crystal	space group	case	theory	result
Ir2PtNi	I-4m2	-	PBEsol	bulk modulus 326 GPa
TiGeSi2O8	Immm	+1.6% biaxial strain in the (001) plane, other dimensions held	PBEsol	static dielectric constant 25